First-principles data

## Sc3ZrO6 (Ia-3)
r²SCAN+rVV10 results
shear elastic modulus: 73 GPa
elastic modulus (E): 194 GPa